Compound; Space group; Theory; Remark; Formation energy referenced to the F-43m phases of ZnSe and MgSe [meV/atom]
ZnMgSe2; P-4m2; HSE; doubtful: it includes the strain energy of another functional's geometry; 11.59